TiN(111) capped with a complete NH layer in place of the next N layer, reaction N-H* + MoO2Cl2 → N-MoOCl2(OH)*, 0.93 nm² surface unit cell
functional: optB88-vdW//r2SCAN+rVV10
remark: r2SCAN+rVV10 missed its lab check on barriers; crowded by its periodic images; the adsorbed molecule is an ion
activation barrier relative to the adsorbed state: 0.82 eV

gaseous PH2(NMe2), name: (dimethylamino)phosphine
functional: ωB97M-V without VV10//ωB97X-D3(BJ)
remark: not checked against measurements
average static electronic dipole polarizability: 9.39 Å3

interstitial O in amorphous In-Ga-Zn oxide (In:Ga:Zn = 1:4:1), at a site where it rests at charge 0 as a peroxide ion, with O bonded to Ga at 1.84 Å, Zn at 2.04 Å, and O bonded to In at 2.22 Å, Ga at 2.28 Å
functional: r2SCAN
remark: a learned potential made the glass; not checked against measurements, and a related check on crystals missed; one site in one model; includes a lasting rearrangement of the glass
trap level Et − Ev (0/2−): 0.16 eV

Mo (Im-3m), under a constant hydrostatic tension of 2 GPa, in tension along [100], other stresses relaxed, stress and strain counted from the hydrostatic state
functional: PBEsol
remark: not checked against measurements
ideal tensile strength σ_ideal at the first Cauchy stress maximum: 29.5 GPa
critical engineering strain εc at peak tensile stress: 12.5 %